Simulation summary

Within transition-state theory with Eckart tunneling on PBE0-D3(BJ)//ωB97X-D3(BJ), the gas-phase oxidative addition RhCl(CO) + CH3OH → RhH(CH3O)Cl(CO) (remark: the same calculation in ωB97M-V missed its lab check on rates; needs a change of spin, so may be far slower; may be far slower at low pressure) is found to have a log10 of the HPL rate coefficient (cm³ molecule⁻¹ s⁻¹) on the singlet PES at 100 °C of -19.2, a log10 of the HPL rate coefficient (cm³ molecule⁻¹ s⁻¹) on the singlet PES at 200 °C of -18.1, a log10 of the HPL rate coefficient (cm³ molecule⁻¹ s⁻¹) on the singlet PES at 300 °C of -17.4 and a log10 of the HPL rate coefficient (cm³ molecule⁻¹ s⁻¹) on the singlet PES at 400 °C of -16.8.
The etch step Cl2(g) → Cl (held as an anion, near the surface but with no covalent bond to it) + Cl (on the site's own Si and its neighbour Si), with the surface's Si-Si parted (the first reaction of Cl2 near the Si-Si back bond of (*Si)2(*SiCl)SiCl) on (2×1)-reconstructed Si(100) carrying one Cl on every dimer atom (1.18 nm² slab cell) was studied in rev-vdW-DF2//r2SCAN+rVV10 (remark: r2SCAN+rVV10 missed its lab check on barriers; another bond may react more easily), where its energy barrier from the adsorbed state equals 0.56 eV, its energy of the TS referenced to the separated reactants equals 0.40 eV, its backward reaction barrier equals 0.61 eV and its Ea,overall (largest rise from any state to a later one) equals 0.56 eV.
the gas-phase reaction Mo(cyclo[CH2CHCHCHCHCHCH])(CO)2 + C6H5OH → MoH(cyclo[CH2CHCHCHCHCHCH])(OC6H5)(CO)2 (second reactant: a molecular model of a phenolic hydroxyl; surface modeled: an oxidised carbon mask, or a resist) was studied in ωB97X-D3(BJ), where its entropy change from separated reactants to the transition state on the singlet potential energy surface at 298 K and 1 bar equals -188.9 J/(mol K) and its zero-point energy of the singlet transition state relative to the separated reactants equals -9.1 kJ/mol.
An O atom (bonded to 3 In and 1 Zn; 3.36 Å from the defect) at an O vacancy (charge 0; the missing O was bonded to 2 In and 2 Zn; nearest metals In at 1.8 Å, In at 2.2 Å, Zn at 2.4 Å, Zn at 3.0 Å and Zn at 3.4 Å) in amorphous In-Ga-Zn oxide (In:Ga:Zn = 1:1:4) was studied in DFT-r2SCAN (remark: such values missed their lab check; a learned potential made the glass; it may ionize in a larger cell), where its nuclear quadrupole coupling constant C_Q of ¹⁷O equals -2.55 MHz and its electric-field-gradient (EFG) asymmetry η equals 0.58.